First-principles data

Q: What does r²SCAN give for interstitial F in Hf5Si3N in P63/mcm?
A: The F-induced change in net cell magnetic moment (one atom added) is 0.00 Bohr magnetons.

Q: What does r²SCAN give for interstitial F in inverse spinel MgGa2O4 in Imma?
A: The F-induced change in net cell magnetic moment (one atom added) is 1 Bohr magnetons.

Q: What does r²SCAN give for an interstitial F atom in Ti4C3N in Pm-3m, #221?
A: The F-induced change in net cell magnetic moment (one atom added) is 0.00 Bohr magnetons.

Q: What does PBEsol give for an interstitial F atom in Ni5Ge2 in P63cm, #185?
A: The F-induced change in net cell magnetic moment (one atom added) is 0.00 Bohr magnetons.

Task: estimate the PBEsol result for interstitial F in Dy2FeN3 in Immm (remark: 4f moments left out).
Answer: F-induced change in net cell magnetic moment (one atom added) 0.62 Bohr magnetons